Calculated properties

tetragonal ScHf5Si4 [P4/m] by r²SCAN -> elastic shear modulus 101 GPa, E 244 GPa
orthorhombic Cd2ZnS3 [Cmc21], temperature: 600, bands: hse06, carriers: electrons, doping: 19 by AMSET without the carriers' screening of phonons (r2SCAN's bands fitted to HSE06's, with spin-orbit coupling) -> S (AMSET, n_e = 10¹⁹ cm⁻³, T = 600 K) -183 uV/K, maximum n-type power factor at 600 K (AMSET) 3.5 μW/(cm K²), n-type PF_max at 600 K (AMSET, best axis) 3.6 μW/(cm K²), ratio of the maximum n-type power factor along the best axis to the worst-axis power factor at the same carrier concentration (AMSET, 600 K) 1.1, peak dimensionless figure of merit for electron carriers at 600 K with an assumed phonon thermal conductivity κ_ph 0.18
Tl4As2O7 [C2/c] by r2SCAN+rVV10 -> heat of formation -1.23 eV per atom
tetragonal Zr3As [P42/n] by r²SCAN -> elastic shear modulus 63 GPa, E 161 GPa
Li5Ba3Ag2 [P4/mbm] by r²SCAN -> crystallographic density D_x 3.50 g/cm^3, cohesion energy 2.07 eV per atom
Y2CuGe4O12 [P-1] by HSE06 -> computed minimum vertical gap between the valence and conduction bands 4.54 eV, computed fundamental gap including spin–orbit effects 4.29 eV, crystallographic density D_x 4.75 g/cm^3, signed distance to the hull of all other phases (positive above) 0 meV per atom
orthorhombic PbTi2SnO6 [Amm2] by r²SCAN -> average volume per atom 13.4 Å³/atom
(110) cubic BiPtSe surface [P213] by r2SCAN+rVV10 -> WF 4.96 eV
ThAs [Fm-3m], no spin by r²SCAN -> crystallographic density D_x 9.39 g/cm^3, cohesion energy 5.99 eV per atom, DOS(E_F) 0.648 per eV per atom
B2 FeCo by r²SCAN -> attenuation length at a wavelength of 30.4 nm from time-dependent DFT 15.9 nm, attenuation length at a wavelength of 58.4 nm from time-dependent DFT 6.9 nm, TDDFT reflectance at 30.4 nm 0.99 %, TDDFT reflectance at 58.4 nm 12.2 %
monoclinic Sm2(CN2)3 [C2/m] by r²SCAN -> heat of formation -0.91 eV per atom
(110) cubic Nb3Al2C surface [P4132] by r²SCAN -> WF 4.06 eV
tetragonal Pd3Cu13 [P4/mmm] by r²SCAN -> elastic shear modulus 55 GPa, E 148 GPa
Na2ZnGe3 [Cm] by r²SCAN -> ⟨ε_2^inter⟩ (λ = 800–2500 nm) 16.2, ⟨σ_abs⟩/V over the 700–1350 nm band for a small sphere in H₂O 4.2 μm² per μm³, ⟨σ_abs⟩/V over the 400–700 nm band for a small sphere in H₂O 9.5 μm² per μm³
orthorhombic Cu2SnTeSe2 [Cmc21] by r2SCAN+rVV10 -> heat of formation -0.25 eV per atom
orthorhombic Bi2O2(TeO3) [Aem2] by HSE06 -> smallest vertical energy difference, up to 5 eV, between the electron band and the next band near the conduction band edge in HSE06 0.61 eV, average in-plane electron effective mass (HSE06) 0.654 mₑ